First-principles data

At the r²SCAN level, a +2 charged peroxide defect (self-trapped holes) in amorphous InGaZnO4 with a low density of 4.75 g cm⁻³ (charge +2, as a peroxide ion, with O bonded to In at 2.11 Å, Zn at 2.23 Å, and O bonded to Zn at 1.92 Å, Zn at 2.08 Å) (remark: a learned potential made the glass; the holes would rather be in the valence band) shows a d(O–O) of 1.511 Å, a highest harmonic vibrational frequency of the defect atoms (host fixed) of 842 1/cm and an average partial charge of that oxygen from Bader analysis of -0.69 e.